With r2SCAN ΔSCF on r2SCAN+rVV10 geometries, we obtain for a Hf atom (in Cl2HfO; bonded to O and 2 Cl, and to 2 O of the surface) of the adsorbed product of the step O-HfCl3* + O → O-HfOCl2* + Cl (earlier: HfCl4 binds at O-H and loses Cl as HCl) on α-cristobalite SiO2(101) with 4.9 single silanols per nm² (coverage 0.61 per nm²) (remark: not checked against measurements; the product may have lower forms; less sure for a transition metal in a compound) an initial-state component of the Hf 4f7/2 binding energy shift with respect to Hf coordinated by 4 Cl atoms in gaseous HfCl$_4$ of -0.66 eV.